an α-In2Se3-type monolayer of Al2SSe2 (S-Al-Se-Al-Se from the bottom), the polar form is the one with its fourfold metal below, uniform polarization reversal at fixed lattice, at the transition state / r2SCAN+rVV10 (remark: not checked against measurements) / shortest Al–S interatomic distance for Al with 6 neighbours 2.31 angstrom / longest Al-S distance for 6-coordinate Al 2.39 angstrom / shortest Al–Se interatomic distance for Al with 6 neighbours 2.35 angstrom / longest Al-Se distance for 6-coordinate Al 3.40 angstrom